Q: What does DFT (PBEsol) give for the Zn_Co defect in CaF2-type CoSi2 (remark: not checked against measurements)?
A: The V_rel is 7.0 Å3, the dE_f/dε for biaxial strain in the (001) plane, tension positive is -66 meV/% and the strain derivative of the defect formation energy under uniaxial tension along [100] is -21 meV/%.

Q: What does HSE06-D3(BJ)//r2SCAN+rVV10 with a CCSD(T) cluster correction give for the etch step (*Si)SiCl3 + HCl(g) → *SiH + SiCl4(g) (HCl breaking the last Si-Si back bond; once the site has reacted with 2 HCl) on Si0.5Ge0.5(100) 2×1 with a single Cl bonded to each dimer atom (periodic surface cell, 1.22 nm² in area) (remark: not checked against measurements; includes the strain of a crowded layer; one random arrangement of the alloy)?
A: The adsorption energy before reaction (negative if bound) is -0.17 eV, the overall reaction energy, separated reactants to separated products is -1.37 eV, the E(adsorbed products) − E(separated reactants) is -1.89 eV and the energy of the desorbed gaseous product relative to its adsorbed state is 0.52 eV.

Task: estimate the ωB97M-V/SMD//B3LYP-D4 result for the aqueous cleavage of the Hf-O bond of Hf(OH)3-OTi(OH)3 (a cluster model of doped or mixed HfO2) by F⁻ (3 additional explicit water molecules, 1 M etchant, pathway in which the metal first binds the incoming group) (remark: this method missed its lab check; the metal has fewer neighbors than in many solids, so may react far more easily than its film; the metal may hold too few waters; ωB97M-V's barriers on metals are below measured ones; forms with a further bridge, which can be much lower, were left out).
Answer: in vacuo electronic energy contribution to the free energy of activation at 25 °C 63.4 kJ mol⁻¹, continuum solvation component of the Gibbs free energy barrier at 25 °C 4.5 kJ mol⁻¹, vibrational zero-point term in the activation Gibbs energy at T = 25 °C -5.5 kJ mol⁻¹, thermal enthalpy component of the free energy barrier at 25 °C -2.1 kJ mol⁻¹ and entropic barrier −TΔS‡ at 25 °C 3.1 kJ mol⁻¹

Task: estimate the PBE0-D3(BJ) result for the gas-phase reaction AlMe2(StBu) → AlMe2(SH) + Me2C=CH2 (remark: not checked against measurements).
Answer: single-step barrier height in enthalpy at 298 K 217.6 kJ mol⁻¹ and ΔS‡ (298 K, 1 bar), one step 25 J/(mol K)

Task: estimate the optB88-vdW//r2SCAN+rVV10 result for an inhibitor layer of butanal (bound by butanal → C4H8O*) on amorphous Al2O3 with 7.2 OH per nm² (1.11 nm² cell) (remark: r2SCAN+rVV10 missed its lab check on layers' densities and losses; one patch of a glass that a learned potential made; the slab has a lower form; this layer may not form).
Answer: saturation coverage, until sites run out or further molecules gain over 0.5 eV less than the first 4.5 molecules per nm²

Q: What does RPBE//r2SCAN+rVV10 give for the reaction O-H* + SnMe4 → O-SnMe3* + CH4 (first ligand exchange) on hydroxylated ZnO (wurtzite) (0001), 5.6 bridging OH/nm^2 (slab model with a 1.08 nm² lateral cell) (remark: r2SCAN+rVV10 missed its lab check on barriers; the polar slab has an unscreened field)?
A: The surface reaction barrier from the adsorbed reactant, E_act is 0.97 eV, the energy of the transition state above the separated reactants is 1.72 eV, the reverse reaction barrier relative to the adsorbed product state is 1.43 eV and the effective energy barrier including the desorption step (largest climb from any state to any later state) is 1.72 eV.

Q: What does r2SCAN meta-GGA give for complex of one Ni atom on an Si site and one Si vacancy in Ni2Si (No. 62) (remark: this method missed its lab check on diffusion in compounds; a lower path may exist; uses lower magnetic states in which it wasn't relaxed)?
A: The E_m (∥ a) is 2.28 eV, the E_a for diffusion ∥ a, including the formation energy, stoichiometric material at 300 °C is 4.16 eV, the migration energy along the c axis is 2.40 eV and the activation enthalpy for diffusion parallel to c, ΔH_f + ΔH_m, at stoichiometry and 300 °C is 4.28 eV.

Task: estimate the HSE06-D3(BJ)//r2SCAN+rVV10 result for the reaction SiH2(g) + CH3* → CH2(SiH3)* (insertion in a surface bond) at a surface C atom on otherwise H-covered (000-1) surface of 4H-SiC (H adsorbed on a neighbouring C atom, 0.98 nm² slab cell) (remark: not checked against measurements; a structure isn't fully relaxed).
Answer: energy of the transition state above the separated reactants 0.28 eV

Q: What does one-shot HSE06 on r2SCAN+rVV10 orbitals and geometries give for a Pca2_1 ZrO2 (100) slab in vacuum (6 cation layers) (top and bottom surfaces each with 1 adsorbed NH3 per 26 Å² cell, polar direction c) (remark: this method missed its lab check; sensitive to the arrangement of H; the k-mesh can miss a band edge)?
A: The ionisation energy from the bulk band edge (mean of both faces) is 7.44 eV.

Q: What does ωB97M-V//PBE0-D3(BJ) give for the gas-phase reaction GaEt → GaH + C2H4 (remark: not checked against measurements)?
A: The ΔH(298 K) of reaction is 112.7 kJ mol⁻¹, the Gibbs free energy of reaction at 298 K and 1 bar is 77 kJ mol⁻¹, the Gibbs free energy of reaction at 500 K and 1 bar is 52 kJ mol⁻¹ and the Gibbs free energy of reaction at 700 K and 1 bar is 28 kJ mol⁻¹.

Task: estimate the transition-state theory on HSE06-D3(BJ)//r2SCAN+rVV10 result for the etch step H2O2(g) → H2O (near the surface, with no covalent bond to it) + O (on its neighbour Si), with the surface's Si-Si parted (the first reaction of H2O2 near the C-Si dimer bond of (*Si)2(*SiH)CH; C in place of the reacting Si atom) on Si(100)-(2×1):H with one H on each dimer atom (periodic surface cell, 1.18 nm² in area) (remark: r2SCAN+rVV10 missed its lab check on barriers; another bond may react more easily).
Answer: log10 of the reaction rate per free site (s⁻¹) from the gas at 1 Torr and 25 °C -8.2, log10 of the reaction rate per free site (s⁻¹) from the gas at 1 Torr and 250 °C -3.7, log10 of the reaction rate per free site (s⁻¹) from the gas at 1 Torr and 600 °C -1.0, log10 of the rate coefficient in s⁻¹ for crossing the activation barrier from the adsorbed state, 25 °C -3.3, log10 of the rate coefficient in s⁻¹ for crossing the activation barrier from the adsorbed state, 250 °C 3.3 and log10 of the rate coefficient in s⁻¹ for crossing the activation barrier from the adsorbed state, 600 °C 6.8

Q: What does rev-vdW-DF2 give for substitutional Ag at a site 4.4 Å below the W(110) surface (remark: this method missed its lab check on pure metals)?
A: The E_f(Ag_W) with respect to solid Ag and W is 2.38 eV.

Q: What does rev-vdW-DF2 give for CH2NCH adsorbed on Cu(111)?
A: The nearest surface Cu distance from adsorbate C is 1.99 Å, the nearest surface Cu distance from adsorbate N is 1.98 Å, the longest carbon-hydrogen bond length in the adsorbate is 1.10 Å and the longest carbon-nitrogen bond length in the adsorbate is 1.40 Å.

Task: estimate the r2SCAN with semicore states result for an In atom (bonded to 5 O at 2.07 to 2.17 Å) in amorphous InGaZnO4 (cooled at 3 K/ps) (defect-free, quenched sample 7) (remark: such values missed their lab check, which had only other elements; a learned potential made the glass).
Answer: ¹¹⁵In C_Q -153 MHz

Task: estimate the r2SCAN-D4/SMD//B3LYP-D4 result for the aqueous cleavage of the Si-Si bond of SiH2(OH)-SiH2F (a cluster model of silicon) by OH⁻ (3 further explicit waters, etchant at 1 mol/L, associative path) (remark: this method missed its lab check).
Answer: Gibbs free energy of the reactant complex relative to the separated reactants at 25 °C -18.1 kJ mol⁻¹, ΔG at 25 °C from the separated reactants to the first transition state (Si–O bond formation with hydrogen transfer) 27.5 kJ mol⁻¹, ΔG for forming the first intermediate, an adduct, from the separate reactants at 25 °C -12.2 kJ mol⁻¹, ΔG(TS2, Si–Si cleavage) vs. separated reactants at 25 °C 19.3 kJ mol⁻¹, free energy of intermediate 2, with the bond cleaved and a new group on the centre, relative to the isolated reactants at 25 °C -14.4 kJ mol⁻¹ and Gibbs free energy change at 25 °C from the isolated reactants to the third transition state (transfer of hydrogen) -20.2 kJ mol⁻¹

Q: What does B3LYP-D4/C-PCM give for the first transition state in the aqueous cleavage of the Si-H bond of SiH(SiH3)2-H (a cluster model of silicon) by OH⁻ with N(CH3)4⁺ (3 further explicit waters, etchant at 1 mol/L, its parts already together, associative path; at this point: Si-O forms)?
A: The Si–H(leaving group) distance is 1.542 Å, the magnitude of the unstable-mode frequency is 94 cm-1, the internuclear distance of the nascent Si–O bond is 2.218 Å and the bond angle between the attacking and departing groups is 177 °.

Q: What does detailed balance with unit sticking on optB88-vdW//rev-vdW-DF2 give for surface-bound SiF3N(CH3)2 on silicon-terminated tetragonal MoSi2(112) (remark: the same calculation in rev-vdW-DF2 missed its lab check on binding energies)?
A: The log10(k_des/s⁻¹) at 200 °C is 9.3, the log10(k_des/s⁻¹) at 300 °C is 10.8 and the log10(k_des/s⁻¹) at 400 °C is 11.8.

Q: What does r2SCAN meta-GGA give for interstitially incorporated Ru in amorphous La2Si2O7 (charge state 0, averaged over cells) (remark: not checked against measurements; a learned potential made the glass)?
A: The effective migration barrier over 10 Å, measured from the lowest site is 2.15 eV.

Task: estimate the PBE0-D3(BJ)//ωB97X-D3(BJ) result for the electron-induced ion-pair dissociation of gaseous SiF3(O2CH) into the SiF3⁻ anion and a rearranged O2CH⁺ cation (remark: not checked against measurements).
Answer: minimum energy thermochemically required for the reaction at 0 K 10.49 eV

Q: What does rev-vdW-DF2 give for Al(CH3CH(CH3)O)I2 on the Al-terminated Al3Ti(110) surface?
A: The C-O bond length of the adsorbed species is 1.47 Å and the longest aluminum-iodine bond length in the adsorbate is 2.75 Å.

Q: What does r2SCAN-D4//ωB97X-D3(BJ) give for the gas-phase dissociative ionization e⁻ + Ti(NH2)(NMe2) → Ti(NH2)⁺ + NMe2 + 2 e⁻ (remark: not checked against measurements; a structure keeps a stray imaginary mode)?
A: The minimum energy thermochemically required for the reaction at 0 K is 9.89 eV.

Q: What does PBEsol ΔSCF on r2SCAN geometries give for O_i–O_i in ZrHfO4 (No. 7) (polar orthorhombic phase, Hf and Zr in alternate (001) planes, charge 0, on the O site with 2 Zr at 2.04 to 2.16 Å and 1 Hf at 2.13 Å, atom: Zr with 8 O at 2.03 to 2.31 Å, 2.1 Å from the defect) (remark: such values missed their lab check, which had only other elements)?
A: The Zr 3d core-level binding energy shift from the defect-free crystal is -0.14 eV.

Q: What does ωB97X-D3(BJ) give for the post-reaction complex of the abstraction TiF4 + SiH3 → TiF3 + SiH3F in the gas phase (doublet state)?
A: The entropy change from the isolated reactants at 298 K and 1 bar is -120.6 J/(mol K), the Hirshfeld partial charge summed over the first reactant's atoms is -0.27 e and the integrated spin density on the atoms of reactant 1 is 0.99.

Q: What does RPBE//rev-vdW-DF2 give for the reaction CHCCH* → CHC* + CH* on Mo(110)?
A: The reaction barrier measured from the adsorbed reactant is 0.50 eV.